{"formula": "Mn at the coincidence-site interface formed by Ir(111) and wurtzite-type AlN(000-1) with N termination", "case": "energetically preferred site, 0.77 nm² of interface per solute atom, 4:3 surface cells matched at 30°, mismatch strain of 1% and 1% taken up by AlN", "xc": "r2SCAN", "remark": "an idealized interface, with no sites tried inside the AlN", "shortest Mn-N distance from the solute [Å]": 1.96, "shortest Mn-Ir distance from the solute [Å]": 2.56, "Bader charge of the Mn solute [e]": 1.12, "Hirshfeld magnetic moment of the Mn solute [μB]": 3.76, "Voronoi volume of the Mn solute [Å³]": 16.5}
{"formula": "Mn at the Ir(111)/TiN(111) coincidence interface with N-terminated TiN", "case": "energetically preferred site, 1.02 nm² of interface per solute atom, 16:13 surface cells matched at 13.9°, mismatch strain of 0.8% and 0.8% taken up by TiN", "xc": "r2SCAN", "remark": "an idealized interface, with no sites tried inside the TiN", "shortest Mn-N distance from the solute [Å]": 2.20, "shortest Mn-Ir distance from the solute [Å]": 2.55, "shortest Mn-Ti distance from the solute [Å]": 2.89, "Bader charge of the Mn solute [e]": 1.13, "Hirshfeld magnetic moment of the Mn solute [μB]": 3.69, "Voronoi volume of the Mn solute [Å³]": 13.9}